Q: What does HSE06 give for the GaSb (100)/InP (100) interface, fit 2 (remark: this method missed its lab check)?
A: The conduction-band offset (GaSb minus InP) is 0.32 eV.

Task: estimate the HSE06 result for the InP (100)/InAs (100) interface, fit 4 (remark: this method missed its lab check).
Answer: conduction-band offset (InP minus InAs) 0.73 eV
In experiments on the interface of InP with InAs, the conduction band offset is 0.5 eV (InP's edge is the higher).

Q: What does r2SCAN+rVV10 with HSE06 band edges give for F-43m ZnS(110) on F-43m GaP(110) (remark: this method missed its lab check)?
A: The conduction-band offset (ZnS minus GaP) is 0.10 eV.

Task: estimate the r2SCAN+rVV10 with HSE06 band edges result for F-43m CdS(100) on F-43m InAs(100), fit 4 (remark: this method missed its lab check).
Answer: conduction-band offset (CdS minus InAs) 0.82 eV